RuSi (Pm-3m, No. 221), constant hydrostatic P = 4 GPa, tension ∥ [111], other σ_ij relaxed, σ and ε referenced to the state under P alone by r²SCAN (remark: past the first instability in r2SCAN) → shortest Ru-Si distance (among the unstrained crystal's neighbours, at the highest stress) 2.46 Å, longest Ru-Si distance (among the unstrained crystal's neighbours, at the highest stress) 3.08 Å, shortest Ru-Ru distance (among the unstrained crystal's neighbours, at the highest stress) 3.03 Å, longest Ru-Ru distance (among the unstrained crystal's neighbours, at the highest stress) 3.03 Å, shortest Si-Si distance (among the unstrained crystal's neighbours, at the highest stress) 3.03 Å, longest Si-Si distance (among the unstrained crystal's neighbours, at the highest stress) 3.03 Å
Ru in place of Ti at the (131) twin boundary in C54-phase TiSi2, 2.74 solute atoms per nm², with a the shortest axis and c the longest by r²SCAN → shortest Ru-Si distance 2.42 Å, Bader charge of the Ru solute -0.87 e, expansion normal to the boundary, relative to the clean one 0.06 Å